Calculated properties

Crystal, Symmetry, Case, Theory, Remark, Surface energy γ [J/m²]
silver copper gallium oxide (AgCu7Ga8O16), P1, (10-2) slab, r²SCAN, may be polar, 0.97
NbPd2 intermetallic, Immm, (110) slab, r²SCAN, -, 1.96
Hf5BN4, I4/m, (001) slab, r²SCAN, -, 1.75
lanthanum indium telluride (La3InTe6), Cmc2_1, (131) slab, r²SCAN, -, 0.43
Cu2ZnSiTe2S2, C2, (30-1) slab, r²SCAN, -, 0.42
Th2Ge, I4/mcm, (211) surface, r²SCAN, -, 1.33
lithium beryllium phosphide (LiBe4P3), R-3m, (0001) slab, r²SCAN, -, 0.51
Y4Zn3In intermetallic, R-3m, (01-12) slab, r²SCAN, -, 1.21
Zr2SnO5, Pmmn, (010) surface, r²SCAN, -, 0.36
MnP-type IrSi, Pnma, (111) surface, r²SCAN+rVV10, -, 2.39
AuGe15Te8Se8, P1, (-311) surface, r²SCAN, -, 0.20
PbSnTeSe, R3m, (10-14) slab, r²SCAN+rVV10, -, 0.35
strontium copper germanide (Sr3Cu4Ge4), Immm, (114) slab, r²SCAN, -, 0.74
Hf4AlP, I422, (112) surface, r²SCAN+rVV10, -, 2.43
Be2GeSiP4, I-4, (101) slab, r²SCAN, -, 1.22
copper antimonide (CuSb), P6_3/mmc, (11-22) slab, r²SCAN, -, 0.64
α-CuInSe2, -, (110) slab, r²SCAN, -, 0.41
ZrNbTc2 intermetallic, Fm-3m, (211) slab, r²SCAN, -, 2.80
Ti3VMo intermetallic, P2_1/m, (112) slab, r²SCAN, -, 2.16
CaSbS2Br, C2/m, (100) slab, r²SCAN+rVV10, -, 0.36
hafnium titanium oxide (HfTi7O16), P1, (1-10) slab, r²SCAN, -, 1.13
Ni5GeSi, P4/mmm, "(102) slab, no spin", r²SCAN, -, 2.01
hafnium tantalum nitride (HfTaN), P4/nmm, (210) slab, GGA-PBEsol, -, 2.48
SrAl2SiO3N2, P2_12_12_1, (111) slab, r²SCAN, may be polar, 1.54